First-principles data

At the HSE06 level, Cs2OsO2Cl4 in C2/m shows a ΔHf of -1.4 eV per atom.
According to r2SCAN, Sc3In3SnGe2Al3 in P-1 has an average volume per atom of 20 A^3/atom.